First-principles data

lone nickel adatom on suspended monolayer 1H-MoS2 with one oxygen dopant replacing an S atom of the upper face was studied in HSE06+rVV10 on r2SCAN+rVV10 geometries (remark: not checked against measurements), where its Eb(top→bottom) through the sheet, referenced to the landing site equals 3.63 eV and its out-of-plane diffusion barrier across the sheet from the bottom side, from the landing site equals 4.13 eV.

Within RPBE//rev-vdW-DF2, AlH(CH3)Cl* dissociation into AlHCl* and CH3* on the Al/Rh-terminated RhAl(110) surface (remark: this method puts whole depositions too far uphill; a bond is so stretched that an adsorbate may be little more than its pieces) is found to have a reaction energy relative to isolated adsorbed species, without coadsorbate interactions of 0.31 eV.

Y-doped wurtzite AlN with Y on 16.7% of cation sites (film orientation (0001), +3% biaxial strain, Al40Y8N48 simulation cell, one quasi-random structure) was studied in r2SCAN (remark: the same calculation in r2SCAN+rVV10 missed its lab check), where its ε∞,⊥ equals 4.76 and its high-frequency dielectric constant parallel to the c axis equals 4.87.

Within r2SCAN, a regular Si-Si bond near the interface of SiO2 on Si(001) (model 2) (1.9 Å into the Si from interface 1, total charge 0, reaction: Si-Si + H2 → Si-H + H-Si) (remark: one path at one site in one model; not checked against measurements) is found to have an EIS relative to neutral site + H2(g) of 0.09 eV, an energy of the transition state with respect to the neutral site plus free H2 of 1.93 eV and an EFS − E(site⁰) − E(H2, gas) of 0.03 eV.

Zn dissolved in NiSi (Pnma) (chemical potentials bounded by the elemental phases or spontaneous vacancy formation, competing compounds not considered) was studied in PBEsol on r2SCAN geometries (remark: not checked against measurements), where its Ni-rich equilibrium activation enthalpy of interstitial diffusion, with its most stable site as the zero of energy equals 4.17 eV and its Si-rich equilibrium activation enthalpy of interstitial diffusion, with its most stable site as the zero of energy equals 2.99 eV.

Within rev-vdW-DF2, solid Sn(C9H18NO)(hmds) (C9H18NO has SMILES CC(C)(C)N=C([O-])C(C)(C)C) (molecular solid crystallizing in P21/c, primitive cell containing 4 formula units) is found to have a mean Sn-O bond length of 2.227 angstrom, a mean Sn-N bond length of 2.234 angstrom, a shortest intermolecular H···H distance of 2.10 angstrom, a min. intermol. C-H dist. of 2.81 angstrom, a min. intermol. Si-H dist. of 3.40 angstrom and a min. intermol. Sn-O dist. of 3.02 angstrom.

(La, Ta) co-doped monoclinic HfO2 (P21/c) with 12.5% La and 12.5% Ta on the cation sites (fully relaxed, single Hf24La4Ta4O64 SQS) was studied in PBEsol, where its direction-averaged clamped-strain static permittivity equals 21.1, its minimum principal static dielectric constant (clamped, constant strain) equals 16.8, its ε2^S (static, ε1^S ≤ ε2^S ≤ ε3^S, principal values) equals 22.0 and its largest principal static dielectric constant at fixed strain equals 24.6.

the conversion of Y(OH)2(OSi(OH)3)(H2O) into Si(OH)4 and YF(OH)2(H2O) by reaction with HF in water (pure water as a continuum only, non-dissociated solutes at 1 mol/L) was studied in ωB97M-V/C-PCM//B3LYP-D4 (remark: checked against only a few measurements), where its free energy of reaction ΔGr (T = 25 °C) equals -47.7 kJ/mol.

Within r2SCAN, a free-standing (10-10) nanofilm (thickness 1.17 nm) of Ru (P63/mmc) (10 atomic planes, top and bottom Ru-terminated and truncated 0.78 Å above the next plane, [0001] transport at 300 K) (remark: not checked against measurements; magnetic here, unlike the bulk, perhaps spuriously; functionals differ widely on its moments) is found to have a Sharvin conductance per unit width of 16.2 G₀/nm, a ballistic conductance per unit area of 1.07 ×10¹⁵ S/m², a bulk-normalized ballistic conductance per area of 0.639, a σ/σ_bulk (same constant τ) of 0.382 and a majority-spin fraction of the ballistic conductance of 53 %.

Within ωB97M-V//ωB97X-D3(BJ), gas-phase fragmentation of the RhF(OH)⁻ anion to F⁻ and neutral Rh(OH) (remark: not checked against measurements) is found to have a fragmentation energy at 0 K of 3.18 eV.

A Hf atom (bonded to 4 Cl, and to 3 O of the surface) of intact adsorbed HfCl4 on hydroxyl-terminated MgO(111) with 13.1 bridging OH groups per square nanometer (coverage 1.09 × 10¹⁴ cm⁻²) was studied in r2SCAN on r2SCAN+rVV10 geometries, where its ground-state QTAIM charge of Hf equals 2.51 e, its Q_Bader of Hf (final state, incl. core-hole charge) equals 2.52 e and its increase in the adsorbate's Bader electron population with the core hole (an overestimate of the charge transfer) equals 0.34.

Within r2SCAN+rVV10, Al-doped polar orthorhombic HfO2 (Pca2₁) with Al on 6.25% of cation sites and charge-compensating vacancies on 1.56% of O sites (ε_biax = +2%, (111) film, one Hf30Al2O63 SQS, monodomain, axes: 1 long, 3 along P (P = 0 in fluorite)) (remark: not checked against measurements) is found to have an e33 of -1.35 C/m2, an e31 of -1.89 C/m2, an e32 of -1.11 C/m2, an e15 of -0.15 C/m2 and an e24 of 0.73 C/m2.

Within PBEsol, the band of the rock of CH3 bonded to C (mixed with the C-C stretch of CH3 bonded to C; the 3rd highest in wavenumber of 3 such; 3 modes per cell) at the reacting site after the step AsH2C(CH3)3(g) → AsHC(CH3)3* + H* (at two bonded surface atoms (bare Al and bare As)) on clean AlAs(110) (1.4 nm² cell) (remark: not checked against measurements; the product may have lower forms; rough, from few k-points) is found to have an infrared intensity per cell, sum of the two in-plane polarizations of 1.8 km/mol.

gaseous InMe2(nBu) (name: butyldimethylindium) was studied in binary-encounter-Bethe (BEB) theory on Hartree-Fock orbitals with an ωB97M-V threshold (remark: not checked against measurements), where its total ionization cross section at an incident electron energy of 10 eV equals 0.324 Å², its total ionization cross section at an incident electron energy of 12 eV equals 0.999 Å², its total ionization cross section at an incident electron energy of 15 eV equals 2.80 Å², its total ionization cross section at an incident electron energy of 20 eV equals 7.52 Å², its total ionization cross section at an incident electron energy of 30 eV equals 14.2 Å² and its total ionization cross section at an incident electron energy of 50 eV equals 19.8 Å².

Within r2SCAN, an ordered alloy with In substituting for 1 of 8 Al atoms in AlN (P63mc) (hexagonal wurtzite, P3m1-symmetric Al7InN8 cell with no net charge, stretched along [0001], free of lateral and shear stress) is found to have an elastic strain energy per atom under a tensile strain of 1% of 1.1 meV atom⁻¹, an elastic strain energy per atom under a tensile strain of 2.5% of 7.1 meV atom⁻¹, an elastic strain energy per atom under a tensile strain of 5% of 28.6 meV atom⁻¹, an elastic strain energy per atom under a tensile strain of 7.5% of 63.8 meV atom⁻¹, an elastic strain energy per atom under a tensile strain of 10% of 110.9 meV atom⁻¹ and an elastic strain energy per atom under a tensile strain of 12.5% of 167.2 meV atom⁻¹.

Within r2SCAN-D4//ωB97X-D3(BJ), the gas-phase dissociation RuEt(CO) → Ru(CO) + C2H5 (remark: not checked against measurements) is found to have a dissociation energy at 0 K of 2.37 eV.

Within PBEsol (partly with r2SCAN force constants) + T-matrix and Boltzmann transport, a W substitutional on Ga (WGa) in ZB GaAs (q = +1, 2S = 2, no scattering by free electrons or holes) (remark: the same calculation in r2SCAN missed its lab check on dopants that give free carriers; the defect's scattering is probably a little low; leaves out scattering by the defect's spin or reorientation) is found to have a κL at 300 K with 1 × 10¹⁷ defects/cm³ of 35.9 W/(m K), a lattice thermal conductivity at 300 K for a defect concentration of 1 × 10¹⁸ cm⁻³ of 35.5 W/(m K), a lattice thermal conductivity at 300 K for a defect concentration of 1 × 10¹⁹ cm⁻³ of 32.3 W/(m K), a κ_latt(300 K) at a defect concentration of 1×10²⁰ cm⁻³ of 21.1 W/(m K) and a κ_lat(300 K) at a defect concentration of 1×10²¹ cm⁻³ of 8.80 W/(m K).

gaseous RuCp(SiH3)(CO)2⁻ (doublet, anion of: dicarbonyl(cyclopentadienyl)(silyl)ruthenium) was studied in ωB97X-D3(BJ), where its Hirshfeld spin population on the Cp ligand equals 0.18, its Hirshfeld spin population on the SiH₃ ligand equals 0.02, its minimum Hirshfeld spin population on a single CO ligand equals 0.09 and its highest integrated spin density on one carbonyl ligand (Hirshfeld partitioning) equals 0.32.

An O atom (neighbours Zn at 1.91 Å (which has 4 O), In at 2.10 Å (5 O), Zn at 2.10 Å (4 O), In at 2.22 Å (5 O)) in InGaZnO4 (amorphous, low density, 5.24 g/cm³) (defect-free, melt-quenched sample 4, broadened by 1 eV, energy scale aligned to the experimental peak of ZnO) was studied in r2SCAN with a full core hole (remark: such values missed their lab check; a learned potential made the glass), where its rising-edge energy at 0.25 Mb in the O K-edge absorption spectrum equals 531.96 eV, its centroid energy of the O K-edge absorption spectrum between 528 and 548 eV equals 538.51 eV, its O K-edge XANES peak energy (peak 1 of 3) equals 533.7 eV, its energy of the 2nd of 3 peaks in the O K-edge XANES equals 536.7 eV and its O K-edge XANES peak position (peak 3 of 3) equals 544.2 eV.

Within DD-PBE0 on HSE06 geometries, B on Ge's site next to interstitial H in zinc-blende SiGe (F-43m) (an ordered alloy, charge -1, spin 1/2, about C3v symmetry, nucleus: H with 1 B at 1.32 Å and 1 Si at 1.75 Å, part of the defect, 1.75 Å from the atom with the most spin) (remark: this charge is never the stable one; probably depends on the cell's size) is found to have an A_iso(¹H) of -19.1 MHz, a ¹H dipolar hyperfine coupling T (A∥ = a_iso + 2T) of 11.7 MHz and a Voronoi spin population of the atom of 0.060 electrons.

gaseous RuEt⁺ (triplet, rearranged, cation of: ethylruthenium) was studied in ωB97X-D3(BJ), where its closest Ru-C distance equals 2.002 angstrom.

An O atom (bonded to 2 Ga and 1 Zn at 1.84 to 2.00 Å) in a-InGaZnO (In:Ga:Zn = 1:3:2) (defect-free quenched configuration #7) was studied in r2SCAN (remark: such values missed their lab check; a learned potential made the glass), where its C_Q(¹⁷O) equals 4.09 MHz and its quadrupolar asymmetry parameter ηQ equals 0.78.

Within ωB97M-V//ωB97X-D3(BJ), the gas-phase reaction Hf(CH3O)3Cp + SiH3OH → Hf(OSiH3)(CH3O)2Cp + CH3OH (second reactant: a molecular model of a lone silanol, in its smallest model; surface modeled: silica) (remark: not checked against measurements) is found to have a 298 K reaction enthalpy of -25.2 kJ/mol, a ΔGr at 1 bar and 100 °C of -22.2 kJ/mol, a ΔGr at 1 bar and 200 °C of -21.2 kJ/mol, a ΔGr at 1 bar and 300 °C of -20.2 kJ/mol and a ΔGr at 1 bar and 400 °C of -19.1 kJ/mol.

A Br atom (bonded to Zr of the surface; accepting 2 H bonds from O) of reacted HBr (split into Br (on Zr) and H (on O)) on (-111)-oriented monoclinic ZrO2 after surface hydroxylation (4.5 × 10¹⁴ OH/cm² in bridging sites) (coverage 0.75 × 10¹⁴ cm⁻²) was studied in PBEsol ΔSCF on r2SCAN+rVV10 geometries (remark: its lab check passed, but had no case like this; other products may be lower), where its Br 3d5/2 XPS binding energy referred to the vacuum level of the surface before adsorption and calibrated to a single measured peak equals 73.30 eV.

CH2C(O)CHC(CH)O adsorbed on Mo(111) was studied in r2SCAN+rVV10//rev-vdW-DF2 (remark: the same calculation in rev-vdW-DF2 missed its lab check), where its formation energy taking CH4(g), H2O(g) and H2(g) as reference states equals 3.71 eV.

Within r2SCAN+rVV10, monoclinic (P21/c) ZrO2 with Si on 12.5% of the cation sites, with the dopants clustered on neighbouring sites (stress-free, Zr28Si4O64 cell) (remark: the monoclinic phase is strongly distorted) is found to have an ECN(Si) of 5.0, an average bond distance of Si to its bonded neighbors of 1.734 angstrom, an ECN(Zr) of 6.4, an average bond distance of Zr to its bonded neighbors of 2.129 angstrom, an ECN(O) of 2.9 and an average bond distance of O to its bonded neighbors of 2.045 angstrom.

the gas-phase dissociative electron attachment e⁻ + ZnMe(SH) → Zn(SH) + CH3⁻ was studied in r2SCAN-D4//ωB97X-D3(BJ) (remark: not checked against measurements), where its thermodynamic threshold (T = 0 K) equals 3.06 eV.

The Au–C complex (AuSi–CSi) in diamond cubic Si (net spin moment: 0 μB for charge +1, 1 μB for charge 0) was studied in DD-r2SCAN (remark: such values missed their lab check), where its vertical emission energy for radiative electron capture at charge state +1 equals 0.81 eV, its vertical optical ionization energy, electron to the conduction band, initial charge state 0 equals 1.00 eV, its photon energy of vertical emission on hole capture at charge 0, if radiative equals 0.15 eV and its vertical absorption energy for exciting a valence band electron to the defect at charge +1 equals 0.33 eV.

A W interstitial defect (W_i) in cubic Y2O3 was studied in G0W0 from r2SCAN + r2SCAN relaxation energies (remark: a lower state may be missing; spin-orbit coupling matters here, and is left out; less sure for a partly filled d or f shell; an unsure finite-size correction; the host's gap may be too narrow; not converged with the cell's size; not checked against measurements), where its E(6+/5+) - E_VBM equals 1.67 eV.

Within r2SCAN+rVV10, a free-standing (100) film of 6 cation layers cut from rutile (P42/mnm) TiO2 (2×2 cell, with 1 NH3 taken up on each face per 54 Å² cell) (remark: not checked against measurements; sensitive to the arrangement of H; the k-mesh can miss a band edge) is found to have an ionisation potential averaged over the two faces of 6.67 eV, a depth of the conduction band minimum below the vacuum level, averaged over both faces of 4.12 eV and a computed energy band gap (counting any surface states) of 2.55 eV.

Cu on a lattice site (CuW) in W (Pm-3n) (most stable of the symmetry-inequivalent sites) was studied in RPBE on r2SCAN geometries (remark: not checked against measurements), where its dissolution energy of Cu, referenced to bulk Cu equals 1.19 eV.

As on Si's site next to interstitial O in α-quartz SiO2 (P3221) (in its lowest form at each charge) was studied in HSE06 (remark: not checked against measurements), where its defect relaxation volume in charge state +1 at EF = E_VBM equals 9.7 Å^3, its relaxation volume (charge state +1, electron reservoir at the CBM) equals 26.5 Å^3, its gradient of formation energy against tensile biaxial strain, (001) plane, charge +1, p-type limit (EF at VBM) equals -3 meV/%, its strain derivative of the defect formation energy for uniaxial stress along [100] (tensile strain positive), charge state +1, EF at the VBM, minimum over defect orientations equals -11 meV/% and its max ∂E_form/∂ε for [100] uniaxial stress, tension positive, maximum taken over orientations, charge state q = +1, εF = VBM equals 4 meV/%.